At the PBEsol level, FeMnBa₂O₆ (space group P4/mmm, No. 123) (-2.4% uniaxial strain along [100]) shows a volume of 11.8 Å^3/atom.

At the PBE level, NbIrCoNi (space group Pmmm) shows a volume of 13.2 Å^3/atom.